Computed values

r²SCAN gives Sc2HfN3 (P-3m1) a density of 7.51 g/cm³, an energy above competing phases of 34 meV/atom, a cohesive energy of 6.93 eV/atom and a states at Fermi level of 0.16 per eV per atom. r²SCAN gives Ni3Nb7O20 (Cmmm) a density of 5.60 g/cm³, an energy above competing phases of 39 meV/atom, a cohesive energy of 6.41 eV/atom and a states at Fermi level of 0.20 per eV per atom. r²SCAN predicts that ZrRuTe (P4/nmm) has a density of 7.55 g/cm³, an energy above competing phases of 384 meV/atom, a cohesive energy of 5.19 eV/atom and a states at Fermi level of 0.58 per eV per atom. r²SCAN+U gives Ca3WO6 (R3) a density of 4.98 g/cm³ and an energy above competing phases of 30 meV/atom. r²SCAN gives Zr3Be4Si2 (P-3m1) a density of 4.76 g/cm³, an energy above competing phases of 46 meV/atom, a cohesive energy of 5.20 eV/atom and a states at Fermi level of 0.31 per eV per atom. r²SCAN+U gives Ca4Ce4Al4Ge3SiO24 (R3) a density of 5.79 g/cm³ and an energy above competing phases of 64 meV/atom. r²SCAN predicts that SnWO4 (C2/c) has a density of 6.82 g/cm³, an energy above competing phases of 75 meV/atom and a cohesive energy of 5.71 eV/atom. r²SCAN predicts that Hf6InN (R-3) has a density of 12.68 g/cm³, an energy above competing phases of 67 meV/atom, a cohesive energy of 6.22 eV/atom and a states at Fermi level of 0.74 per eV per atom. PBEsol predicts that Tc3Ge (P42/mnm) has a density of 11.02 g/cm³, an energy above competing phases of -1 meV/atom and a states at Fermi level of 0.44 per eV per atom. r²SCAN predicts that Ta2Pb (P4/nmm) has a density of 13.98 g/cm³, a cohesive energy of 6.02 eV/atom and a states at Fermi level of 0.848 per eV per atom. r²SCAN gives TlBiS2 (P63/mmc) a density of 7.27 g/cm³, an energy above competing phases of -18 meV/atom and a cohesive energy of 3.06 eV/atom. r²SCAN+U+rVV10 predicts that KCu6O8 (C2/m) has a density of 4.65 g/cm³ and an energy above competing phases of 197 meV/atom. r²SCAN gives Ca2Mo3As3 (P-6m2) a density of 5.87 g/cm³, a cohesive energy of 4.46 eV/atom and a states at Fermi level of 0.144 per eV per atom. PBEsol predicts that SrCoAl4 (Pmma) has a density of 3.84 g/cm³, an energy above competing phases of 11 meV/atom and a states at Fermi level of 0.36 per eV per atom. r²SCAN predicts that CaAs2O6 (P63/mcm) has a density of 4.57 g/cm³, an energy above competing phases of 6 meV/atom and a cohesive energy of 4.69 eV/atom. r²SCAN+D4 predicts that WOS (R3m) has a density of 8.89 g/cm³ and an energy above competing phases of 131 meV/atom. r²SCAN predicts that Ni2PtRhO8 (P2/m) has a density of 7.85 g/cm³, an energy above competing phases of 55 meV/atom, a cohesive energy of 4.39 eV/atom and a states at Fermi level of 0.40 per eV per atom. r²SCAN predicts that Lu2TiTa2Si4 (P41212) has a density of 9.40 g/cm³, an energy above competing phases of 2 meV/atom, a cohesive energy of 6.16 eV/atom and a states at Fermi level of 0.45 per eV per atom. r²SCAN predicts that K4RuSb3F24 (Pmmm) has a density of 3.41 g/cm³, an energy above competing phases of 4 meV/atom and a cohesive energy of 3.84 eV/atom. r²SCAN predicts that La2Hf3NTe2 (I4/mmm) has a density of 9.10 g/cm³, an energy above competing phases of 180 meV/atom, a cohesive energy of 5.80 eV/atom and a states at Fermi level of 0.58 per eV per atom. r²SCAN predicts that ordered Ge0.875Si0.125O2 (Pmmm) has a density of 6.02 g/cm³, an energy above competing phases of 29 meV/atom and a cohesive energy of 5.16 eV/atom. r²SCAN predicts that cubic perovskite SrMnO3 has a density of 5.81 g/cm³, an energy above competing phases of 38 meV/atom and a cohesive energy of 5.30 eV/atom. PBEsol predicts that VRe3C2 (P63/mmc) has a density of 15.72 g/cm³, an energy above competing phases of 71 meV/atom and a states at Fermi level of 0.50 per eV per atom. r²SCAN+rVV10 predicts that 3R-MoS2 has a density of 4.92 g/cm³, an energy above competing phases of -257 meV/atom and a cohesive energy of 5.02 eV/atom. As measured, it has a density of 5.0098 g/cm³ (3R, single crystal). As measured, MoS2 (P63/mmc) has a cohesive energy of 5.13 eV per atom (heats of formation).